Calculated properties

| Formula | Space group | Functional | Result |
|---|---|---|---|
| NbTiCP | P-3m1 | r2SCAN | real part of the dielectric constant at a wavelength of 633 nm 1.9; optical dielectric constant (imaginary part, 633 nm) 20 |
| strontium gallium uranium oxide SrGaUO5 | C2/c | HSE06 | largest unsigned sphere-projected magnetic moment among uranium sites 0.88 μ_B |
| Cs4As2S5 | Cm | r2SCAN+rVV10 | average electron effective mass 1.30 m₀ |
| Ba2Sr3Bi3 intermetallic | P63/mcm | HSE06 | theoretical E_gap 0.0 eV |
| SeS2 | C2 | HSE06 | theoretical minimum direct band gap 2.70 eV; theoretical E_g^SOC 2.28 eV |
| Ni2FeSnO6 | R3 | r2SCAN+U | 3d-projected electron count per Ni site in the occupied bands 8.1; barycentre of the filled part of the Ni 3d band referenced to the Fermi energy -3.27 eV; 3d-projected electron count per Fe site in the occupied bands 5.6; barycentre of the filled part of the Fe 3d band referenced to the Fermi energy -6.09 eV; 5s-projected electron count per Sn site in the occupied bands 0.6; barycentre of the filled part of the Sn 5s band referenced to the Fermi energy -7.02 eV |
| Pt3Se4 | Fd-3m | r2SCAN | ΔH_f -0.3 eV/atom |
| Ag2Ga3Al4 | C2/m | r2SCAN | average Bader charge of Ag -0.57 e; average Bader charge of Ga -0.34 e; average Bader charge of Al 0.54 e |
| Y2RhCu2 intermetallic | C2/m | r2SCAN | real part of the dielectric constant at a wavelength of 633 nm -3.0; optical dielectric constant (imaginary part, 633 nm) 18 |
| molybdenum cobalt germanide MoCoGe | Pnma | r2SCAN | plasma energy 1.93 eV; root mean square (RMS) electron velocity on the Fermi surface 2.01 ×10⁵ m/s; figure of merit ρ_0λ 28.6 ×10⁻¹⁶ Ω m²; minimum plasma frequency 1.85 eV; Drude plasma energy (maximum over directions) 1.98 eV; ρλ product along the best axis 27.5 ×10⁻¹⁶ Ω m² |
| Rb3InO6H6 | R-3c | r2SCAN | 4p-projected electron count per Rb site in the occupied bands 6.0; rubidium 4p band centre (filled states only, valence band top at zero) -8.70 eV; 5s-projected electron count per In site in the occupied bands 0.6; indium 5s band centre (filled states only, valence band top at zero) -4.37 eV; 5p-projected electron count per In site in the occupied bands 0.8; indium 5p band centre (filled states only, valence band top at zero) -2.89 eV |
| CaCu(SeO3)2 | C2/c | r2SCAN+U | hull distance 4 meV/atom; mass density 4.18 g/cm^3 |
| potassium beryllium fluoride K2BeF4 | Pnma | r2SCAN | splitting of the top two valence bands 0.00 eV |
| YCuAgSi2 | I-4m2 | r2SCAN | electric field gradient V_zz at Ag -3.63 ×10²¹ V/m²; asymmetry parameter of the electric field gradient at Ag 0.00; electric field gradient V_zz at Si 0.76 ×10²¹ V/m²; asymmetry parameter of the electric field gradient at Si 0.13 |
| thallium tungsten oxide Tl2W2O7 | P21/c | r2SCAN | 2p-projected electron count per O site in the occupied bands 4.8; oxygen 2p band centre (filled states only, valence band top at zero) -3.02 eV |
| hafnium cobalt phosphide Hf4CoP | P4/mcc | r2SCAN | average Bader charge of Hf 0.87 e; average Bader charge of Co -1.83 e; average Bader charge of P -1.63 e |
| TiTa4W3 | Pmmm | r2SCAN | ΔH_f -0.1 eV/atom |
| SiO2 | Cmce | r2SCAN shifted to the HSE06 gap | photon energy at which the direct absorption coefficient reaches 1 μm⁻¹ 9.00 eV; theoretical blueshift of the absorption onset from the bandgap 1.82 eV; photon energy at which the direct absorption coefficient reaches 10 μm⁻¹ 9.52 eV; optical absorption coefficient for vertical transitions at a wavelength of 589 nm 0.00 per μm; ideal solar conversion efficiency of a 0.5 micron thick PV cell without phonon-assisted absorption 0.0 % |
| FeIr8 | I4/mmm | r2SCAN | reflectivity for light of wavelength 450 nm 74 %; reflectivity for light of wavelength 550 nm 74 %; reflectivity for light of wavelength 633 nm 74 %; reflectivity for light of wavelength 650 nm 75 % |
| Ca3MgAl8 | R3m | r2SCAN | lightness in the CIE L*a*b* color space 82; CIELAB a* 1; colour coordinate b* -3; chroma C* 3 |
| Rb6Cl5F | C2/m | r2SCAN+rVV10 | average Bader volume of Rb 28.5 Å^3; average Bader volume of Cl 38.9 Å^3; average Bader volume of F 21.7 Å^3 |
| Zr3PdPt2Zn3 | P-62m | r2SCAN | shear modulus μ 47.2 GPa; Young modulus 128 GPa; Poisson's coefficient ν 0.36; mass density 10.3 g/cm^3; bulk modulus of elasticity 151 GPa; A_U 0.99 |
| K2IrI6O18 | R-3 | r2SCAN | electric field gradient V_zz at K 1.98 ×10²¹ V/m²; asymmetry parameter of the electric field gradient at K 0.00; K NQCC (absolute value) 2.89 MHz; highest pure quadrupole resonance frequency of potassium 1.44 MHz; electric field gradient V_zz at I -56.3 ×10²¹ V/m²; asymmetry parameter of the electric field gradient at I 0.29 |
| terbium aluminum germanide Tb2AlGe3 | Pnma | r2SCAN | density of states at the Fermi level 0.36 per eV per atom |
| calcium manganese iron phosphide CaMnFeP2 | I-4m2 | r2SCAN | real part of the dielectric constant at a wavelength of 633 nm 7.7; optical dielectric constant (imaginary part, 633 nm) 18 |
| Y6Cu5Ag intermetallic | Cmmm | r2SCAN | volume-normalized absorption cross section of a small nanosphere in water (400–700 nm) 31 μm²/μm³; volume-normalized absorption cross section of a small nanosphere in water (700–1350 nm) 6.4 μm²/μm³ |
| CeBr3Cl | C2/m | HSE06 | theoretical E_gap 1.9 eV |
| yttrium gold tin selenide YAuSnSe3 | Pnma | r2SCAN+SOC | SOC-corrected r2SCAN band gap 0.27 eV |
| hafnium zirconium nitride HfZr2N | Cmc21 | r2SCAN | lightness in the CIE L*a*b* color space 79; CIELAB a* -2; colour coordinate b* 4; chroma C* 5 |
| scandium magnesium antimonide Sc6MgSb2 | P-62m | r2SCAN | lightness in the CIE L*a*b* color space 70; CIELAB a* 3; colour coordinate b* 2; chroma C* 4 |
| C28H26N4O10S2 | P-1 | r2SCAN+rVV10 | average electron effective mass 12.00 m₀ |
| MnCoNiZn intermetallic | F-43m | r2SCAN | magnetization 1.20 T; spin polarization P at the Fermi energy -19 % |